Simulation summary

Experiment gives WB (Cmcm) a density of 16 g/cm³ (β). Experiment gives WB (tetragonal, I41/amd) a cohesive energy of 7.73 eV per atom (atomization energy from thermochemical data at 298 K). According to r2SCAN, beta-tungsten monoboride has a D_calc of 15.62 g/cm3, an E_hull (compound itself excluded from the hull) of 15 meV per atom, a cohesive energy (E_coh) of 7.44 eV atom⁻¹ and a N(E_F) of 0.38 per eV per atom.
At the r2SCAN level, La4O10 in C2/m, #12 shows a volume of 15.4 Å³ per atom.
According to G0W0 with the Bethe-Salpeter equation (from r2SCAN), Rb4Y2CdHfO8 in Cmce has a theoretical optical gap E_opt from G_0W_0 plus the Bethe-Salpeter equation of 4.44 eV and a theoretical exciton binding energy E_b accounted for in the optical band gap of 0.55 eV.
At the r2SCAN level, Sc6SiSe5 in C2/m shows a bulk modulus of 83 GPa.
According to r2SCAN, Pd5Ba in P6/mmm, #191 has a formation enthalpy of -0.36 eV atom⁻¹.
According to OFR2, Ir3RuTi2Hf2 in Amm2, #38 has a total magnetic moment per atom of 0.00 μB/atom.
According to r2SCAN, ordered OsGe0.25Si1.75 in Cc, #9 has a formation enthalpy of -0.40 eV atom⁻¹.
According to PBEsol, the (0001) In3Ta6C4 surface in P-6m2, #187 has a work function of 4.10 eV.
At the r2SCAN level, the (11-20) Ge4Si4B9As8N9 surface in P3m1, #156 (remark: perhaps lowered by a distortion) shows a surface energy of 2.04 J/m^2.
At the r2SCAN level, KPt3 in Pm-3m shows a total magnetic moment per atom of 0.00 μB/atom.
At the r2SCAN level, K2Ba10Si4O20 in P4/m, #83 shows a D_calc of 5.15 g/cm3 and a cohesive energy (E_coh) of 5.62 eV atom⁻¹.
According to HSE06, Bi2Ca4Se in Fd-3m, #227 has a theoretical E_gap of 0.72 eV.